r²SCAN on HSE06 geometries gives Nb(Sn)-Zn(Sn) in tetragonal rutile O2Sn (charge +1, spin 1, about C1 symmetry, nucleus: Sn with 6 O at 2.02 to 2.21 Å, 3.69 Å from the atom with the most spin) (remark: the isotropic part lacks core polarization) an isotropic component of the tin-119 hyperfine tensor of 64.2 MHz and an A_dip(¹¹⁹Sn) (A∥ = A_iso + 2A_dip) of 3.08 MHz.
PBEsol on HSE06 geometries predicts that La(Hf)-Sn(Hf) in baddeleyite-type HfO2 (charge 0, spin 1/2, about C1 symmetry, nucleus: Sn with 6 O at 2.00 to 2.13 Å, part of the defect, 2.79 Å from the atom with the most spin) (remark: the isotropic part lacks core polarization) has an isotropic component of the tin-119 hyperfine tensor of 70.9 MHz and an A_dip(¹¹⁹Sn) (A∥ = A_iso + 2A_dip) of 2.31 MHz.
PBEsol on HSE06 geometries predicts that Ca(Ga)-Sn(Ga) in alpha-GaN (charge +1, spin 1/2, about C1 symmetry, nucleus: Sn with 4 N at 2.00 to 2.05 Å, part of the defect, 4.9 Å from the atom with the most spin) (remark: rough, as it's sensitive to the k-mesh; the isotropic part lacks core polarization) has an isotropic component of the tin-119 hyperfine tensor of 5.14 MHz and an A_dip(¹¹⁹Sn) (A∥ = A_iso + 2A_dip) of -0.09 MHz.